DFT results

PBE0-D3(BJ) on r2SCAN+rVV10 geometries run on a-C:H with 36 at.% H (modeled as C96H54), one He atom, lowest-energy site in one cell, centered 2.37 Å from the nearest atom of the pristine glass, shortest contact He–H 2.40 Å (remark: not checked against measurements; the glass is a bond-switching model) finished: E(host + dissolved gas) − E(host) − E(free gas) = 0.01 eV
rev-vdW-DF2 on r2SCAN+rVV10 geometries run on amorphous SiBCN network in which 8% of the atoms are hydrogen (simulation cell Si28B24N54C8H10), one triplet O2 molecule, lowest-energy site in one cell, centered 2.66 Å from the nearest atom of the pristine glass, shortest contact O–H 2.27 Å (remark: not checked against measurements; the glass is a bond-switching model; the search can miss sites where the gas takes an electron or reacts; another electronic state may be lower; a lower site may be missing) finished: E(host + dissolved gas) − E(host) − E(free gas) = -0.41 eV
PBEsol on r2SCAN geometries run on Ge interstitial in carbon-doped oxide (SiCOH) with CH3:Si = 2:3, charge state +1, E_F at midgap, averaged over the lowest-energy site of each cell (remark: not checked against measurements; the glass is a bond-switching model) finished: formation energy in the Ge-rich limit (bulk Ge reference) = 3.22 eV, solution energy referenced to the isolated Ge atom = -0.93 eV
PBEsol on r2SCAN geometries run on TiC (Fm-3m), Cu_i (remark: not checked against measurements; it pushes an atom of C off its site) finished: Cu defect formation energy (reference: elemental bulk Cu) = 5.37 eV
r²SCAN run on an extra Sb atom in amorphous SiO2, charge +1, Fermi level at mid-gap, mean over cells' lowest sites (remark: not checked against measurements; a learned potential made the glass) finished: formation energy in the Sb-rich limit (bulk Sb reference) = 3.04 eV, solution energy referenced to the isolated Sb atom = 0.50 eV
PBEsol on r2SCAN geometries run on MoSi2 (I4/mmm), Cu_Mo (remark: not checked against measurements; may not be converged with the cell's size) finished: Cu impurity formation energy, referenced to bulk Cu and bulk Mo = 3.20 eV
PBEsol on r2SCAN geometries run on TiN (Fm-3m), Si_N (remark: not checked against measurements) finished: Si impurity formation energy, referenced to bulk Si and N2 = 6.75 eV
PBEsol on rescaled r2SCAN geometries run on TiAl (P4/mmm), P trapped at a vacancy of Ti, P coordinated by 7 Ti and 5 Al, one Al displaced from its site onto the Ti sublattice, vacancy formation energy included, P referenced to P2 gas and removed Ti to elemental Ti (remark: not checked against measurements; run without spin, though r2SCAN would give the crystal moments) finished: energy of solution ΔE_sol (ZPE not included) = -1.79 eV, ΔE_sol (with r2SCAN ZPE correction) = -1.78 eV
DD-PBE0 on r2SCAN geometries run on added Cu atom in a-Si2N2O, charge state q = 0, lowest-energy site per supercell, averaged over supercells (remark: not checked against measurements; a learned potential made the glass; charge or spin leaves the guest in some cells; the guest binds to a flaw of the glass in some cells) finished: solution energy referenced to the isolated Cu atom = -1.08 eV
PBEsol on r2SCAN geometries run on one Ru interstitial in carbon-doped oxide (SiCOH) with a methyl-to-Si ratio of 1/3, charge state -1, E_F at midgap, averaged over the lowest-energy site of each cell (remark: not checked against measurements; the glass is a bond-switching model) finished: formation energy in the Ru-rich limit (bulk Ru reference) = 6.29 eV, solution energy referenced to the isolated Ru atom = -1.47 eV
PBEsol on r2SCAN geometries run on TiAl3 (I4/mmm), Pt_Al, most favorable crystallographically distinct site (remark: not checked against measurements) finished: Pt impurity formation energy, referenced to bulk Pt and bulk Al = -0.82 eV
r²SCAN run on added Ru atom in a-HfO2, charge state +4, E_F at midgap, averaged over the lowest-energy site of each cell (remark: not checked against measurements; a learned potential made the glass) finished: formation energy in the Ru-rich limit (bulk Ru reference) = 4.41 eV, solution energy referenced to the isolated Ru atom = -1.86 eV
PBEsol on r2SCAN geometries run on added Mo atom in a-Cu50Ta50, initially placed in the largest voids and relaxed, averaged over sites (remark: not checked against measurements; a learned potential made the glass) finished: formation energy in the Mo-rich limit (bulk Mo reference) = 1.08 eV, formation energy of the saddle-point configuration of the lowest-barrier hop, with μ_Mo = E(bulk Mo) = 2.00 eV
PBEsol on r2SCAN geometries run on CuAl2 (I4/mcm), Co on Cu's site, rich limits set by the pure elements or spontaneous vacancies, ignoring other compounds (remark: not checked against measurements) finished: solution energy of Co under Cu-rich conditions, relative to bulk Co = -0.74 eV, solution energy of Co under Al-rich conditions, relative to bulk Co = -1.26 eV
r2SCAN+rVV10 on rescaled r2SCAN geometries run on TiSi2 (Fddd), He trapped at a vacancy of Ti, He with 10 Si and 4 Ti neighbors, including vacancy formation, chemical potentials from gaseous He and pure Ti (remark: not checked against measurements) finished: energy of solution ΔE_sol (ZPE not included) = 5.45 eV, ΔE_sol (with r2SCAN ZPE correction) = 5.55 eV
PBEsol on r2SCAN geometries run on MoN (Pnma), Co_Mo (remark: not checked against measurements; the perfect host can distort, which makes this less sure) finished: Co impurity formation energy, referenced to bulk Co and bulk Mo = 1.63 eV
optB86b-vdW on r2SCAN geometries run on Ti2N (P42/mnm), Mn_N, element-rich limits at μ_i = μ_i(pure element) or where a vacancy formation energy reaches zero, other compounds neglected (remark: not checked against measurements) finished: solution energy of Mn under Ti-rich conditions, relative to bulk Mn = 2.26 eV, solution energy of Mn under N-rich conditions, relative to bulk Mn = 6.61 eV
r2SCAN+rVV10 on r2SCAN geometries run on an extra Rb atom in amorphous Al2O3, charge +1, Fermi level at mid-gap, mean over cells' lowest sites (remark: not checked against measurements; a learned potential made the glass) finished: formation energy in the Rb-rich limit (bulk Rb reference) = -1.00 eV, solution energy referenced to the isolated Rb atom = -1.83 eV
r²SCAN run on added Pt atom in a-Ta50Si20N30, initially placed in the largest voids and relaxed, averaged over sites (remark: not checked against measurements; a learned potential made the glass; the glass settled further at some sites) finished: formation energy in the Pt-rich limit (bulk Pt reference) = -0.54 eV
RPBE on r2SCAN geometries run on HfN (Fm-3m), Ru_Hf, element-rich limits at μ_i = μ_i(pure element) or where a vacancy formation energy reaches zero, other compounds neglected (remark: not checked against measurements) finished: solution energy of Ru under Hf-rich conditions, relative to bulk Ru = 3.47 eV, solution energy of Ru under N-rich conditions, relative to bulk Ru = 2.71 eV
r2SCAN+rVV10 on rescaled r2SCAN geometries run on IrAl (Pm-3m), Cl_i, Cl incorporated from HCl with loss of H2, at its preferred site coordinated to 2 Al and 2 Ir (remark: not checked against measurements; the real crystal is probably full of vacancies, unlike this ideal one; the small cell strains the interstitial, raising its energy) finished: energy of solution ΔE_sol (ZPE not included) = 9.39 eV, ΔE_sol (with r2SCAN ZPE correction) = 9.42 eV
HSE06 on r2SCAN geometries run on added Ru atom in a-LaAlO3, charge state +1, E_F at midgap, averaged over the lowest-energy site of each cell (remark: not checked against measurements; a learned potential made the glass) finished: solution energy referenced to the isolated Ru atom = -3.00 eV
optB86b-vdW on r2SCAN geometries run on Ti5Si3 (P63/mcm), Ta_i (remark: not checked against measurements; it pushes an atom of Ti off its site) finished: Ta defect formation energy (reference: elemental bulk Ta) = 2.75 eV
r²SCAN run on isolated Sn atom dissolved in a-SiOₓ of composition x = 1.5, charge state +1, E_F at midgap, averaged over the lowest-energy site of each cell (remark: not checked against measurements; the glass is a bond-switching model) finished: formation energy in the Sn-rich limit (bulk Sn reference) = 2.70 eV, solution energy referenced to the isolated Sn atom = -0.43 eV